First-principles data

Formula; Space group; Method; Remark; Enthalpy of mixing ΔH_mix from the R-3m end members Co3Ga4 and Co3Al4 [meV per atom]
Co6Al3Ga5; Pm, #6; r²SCAN; doubtful; -8.278
Co6Al7Ga; Pm; HSE; doubtful: it includes the strain energy of another functional's geometry; -7.858